Q: What does r2SCAN give for an O atom (bonded to 1 In, 1 Ga and 1 Zn; 2.85 Å from the defect) at an O vacancy holding one H (charge +1; as H on metal; the missing O was bonded to 1 In, 1 Ga and 2 Zn; nearest metals Ga at 1.9 Å, Zn at 2.4 Å, Zn at 2.5 Å, In at 2.8 Å and Ga at 3.3 Å) in amorphous InGaZnO4 generated with a cooling rate of 270 K/ps (remark: not checked against measurements; a learned potential made the glass; without the cell's charged background, about 0.2 eV higher per unit of positive charge; with the core hole its sign may differ)?
A: The O 1s binding energy shift in the initial-state approximation, relative to the O mean in the pristine film is 0.06 eV and the initial-state ΔBE(O 1s) vs. the same atom without the defect is 0.01 eV.

Q: What does r2SCAN give for an O atom (bonded to 1 In, 1 Ga and 1 Zn; 3.36 Å from the defect) at interstitial H (charge -1; as a hydroxyl; nearest metals In at 2.5 Å, In at 2.6 Å, In at 2.6 Å, Ga at 2.9 Å and In at 3.0 Å) in a-InGaZnO (In:Ga:Zn = 1:2:1) (remark: not checked against measurements; a learned potential made the glass; it may ionize in a larger cell; metals trap two of the electrons, and in HSE06 such forms are almost never as stable as charge +1; includes a lasting rearrangement of the glass; without the cell's charged background, about 0.2 eV higher per unit of positive charge; with the core hole its sign may differ)?
A: The O 1s binding energy shift in the initial-state approximation, relative to the O mean in the pristine film is -0.24 eV and the initial-state ΔBE(O 1s) vs. the same atom without the defect is -0.09 eV.